{"compound": "Ir₃Fe₂", "space_group": "R3̄m, no. 166", "method": "r2SCAN", "energy of formation [eV/atom]": -0.1}